Task: estimate the r²SCAN result for Ir incorporated on the Ge sublattice (IrGe) in rutile GeO2 (1 out of 8) (remark: doubtful).
Answer: substitutional energy 3.20 eV

Q: What does BEEF-vdW give for Au incorporated on the Ag sublattice (AuAg) in hexagonal AgCuFe2O4 (P-6m2) (1 out of 4) (remark: doubtful: it includes the strain energy of another functional's geometry)?
A: The substitutional energy is 0.09 eV.

Task: estimate the r²SCAN result for Ag substituting for Cu in Mg5CuO6 (C2/m) (1 in 4).
Answer: substitutional energy 1.88 eV

Q: What does PBEsol give for Lu incorporated on the Bi sublattice (LuBi) in rhombohedral BiFeO3 (R3c) (1 out of 8)?
A: The substitutional energy is -5.44 eV.